Ga3AlPAs3 (#25), substitutional Sn impurity at the Ga site (Sn_Ga) (next to 3 As and 1 P), sublattice concentration 1/12
functional: HSE06 hybrid DFT
remark: doubtful: it includes the strain energy of another functional's geometry
ΔE_sub: 2.02 eV

Nb4N5 (#87), substitutional B impurity at the N site (B_N) (4-fold site), sublattice concentration 1/20
functional: PET-OMAD-S (machine-learned potential)
ΔE_sub: 3.38 eV

K2SiP2 (#72), substitutional Al impurity at the Si site (Al_Si), sublattice concentration 1/6
functional: SCAN+rVV10
remark: doubtful: it includes the strain energy of another functional's geometry
ΔE_sub: 0.11 eV

TiS2 (I41/amd), Pd substituting for Ti, 1 in 8
functional: PET-OMat-S (machine-learned potential)
ΔE_sub: 3.71 eV

zinc-blende BP (F-43m), Cu substituting for B, 1 in 27
functional: DFT (PBEsol)
ΔE_sub: 3.03 eV

Ag2HgGeSe2Te2 (#5), substitutional Cu impurity at the Hg site (Cu_Hg), sublattice concentration 1/4
functional: r2SCAN meta-GGA
ΔE_sub: 0.48 eV

ordered HfGa0.5Al1.5 (#166), substitutional Zr impurity at the Hf site (Zr_Hf), sublattice concentration 1/8
functional: HSE06 hybrid DFT
ΔE_sub: -0.37 eV

AgAuGa2Se4 (I-4), Mg substituting for Ag, 1 in 5
functional: r²SCAN+D3(BJ)
ΔE_sub: -1.22 eV

γ-gallium selenide (#160), substitutional Te impurity at the Se site (Te_Se) (site 2 of 2), sublattice concentration 1/14
functional: DFT-LDA
remark: doubtful: it includes the strain energy of another functional's geometry
ΔE_sub: 0.58 eV

BiRu3O6 (R3), Pb substituting for Ru (site 2 of 3), 1 in 9
functional: vdW-DF2
remark: doubtful: it includes the strain energy of another functional's geometry
ΔE_sub: 0.50 eV

Ta3Mo5 (#123), substitutional W impurity at the Mo site (W_Mo) (next to 2 Mo and 6 Ta), sublattice concentration 1/20
functional: r2SCAN meta-GGA
ΔE_sub: 0.13 eV

YRu2CP (C2/c), La substituting for Y, 1 in 6
functional: r2SCAN meta-GGA
ΔE_sub: 0.45 eV

Ag2Cu (#156), substitutional Li impurity at the Ag site (Li_Ag) (site 6 of 6), sublattice concentration 1/24
functional: DFT (PBEsol)
ΔE_sub: -0.50 eV

Bi2GeO5 (#8), substitutional N impurity at the O site (N_O) (site 3 of 4), sublattice concentration 1/20
functional: HSE06 hybrid DFT
ΔE_sub: 5.21 eV

In (indium) (#139), substitutional Hg (Hg_In), sublattice concentration 1/32
functional: optPBE-vdW
ΔE_sub: 0.05 eV

VPt3S4Se4, In substituting for Pt (next to 3 S and 3 Se) in a sheet, 1 in 9
functional: DFT (PBEsol)
ΔE_sub: 0.03 eV